DFT results

Calculations on tetragonal WSi2 (I4/mmm) (-1.2% uniaxial strain along [110]) with PBEsol yield a mean transverse strain of 0.171 %.
Calculations on GeSiAs₂Cl₂ (No. 5) with GLLB-SC yield a mean electron effective mass of 0.88 m_e.
With PBE0@PBE, we obtain for ordered Hf₀.₅Zr₀.₅O₂ (No. 65) (-1.5% biaxial strain parallel to (001)) a calculated smallest direct gap of 6.513 eV.
Calculations on sodium orthosilicate (Na₄SiO₄) (No. 2) (uniaxial strain ∥ [010]: -2%) with PET-OMat-S (machine-learned potential) yield an energy relative to the unstrained cell of 1.487 meV/atom and a uniaxial stress, positive in tension of -1.789 GPa.
With PBEsol, we obtain for AgLaNb₂O₇ (No. 119) (under 2.5 GPa) a calculated band gap of 0.70 eV.
With PBEsol+D3(BJ), we obtain for Li₄Au₂GaPb (No. 160) (remark: doubtful: it includes the strain energy of another functional's geometry) a formation energy of -0.48 eV/atom.
With PBEsol, we obtain for MnCoPt (I4mm) (+1% biaxial strain in the (100) plane) a density of states within about 0.4 eV of the Fermi level of 1.184 states/eV per atom, a largest spin moment on one atom of 2.872 μB, an energy relative to the unstrained cell of -0.184 meV/atom and a mean in-plane stress, positive in tension of 0.124 GPa.
Calculations on Li₂MgPb (No. 194) with WC yield a formation energy of -0.25 eV/atom.